DFT results

Heusler TiCo$_{2}$Sn (Fm$\bar{3}$m), (110)-oriented surface, 6.4 Å film by DFT (r2SCAN) (remark: doubtful) => magnetization M 0.30 μB per atom
BaPbV$_{2}$Se$_{6}$ (P$\bar{6}$m2) by r2SCAN+rVV10 => magnetization M 0.20 μB per atom
CoAg (P$\bar{6}$m2) by optB86b-vdW => magnetization M 0.84 μB per atom
BiVSe$_{4}$ (P2/m) by DFT-LDA (remark: doubtful: the cell's symmetry or starting geometry may have kept it from a lower structure) => magnetization M 0.00 μB per atom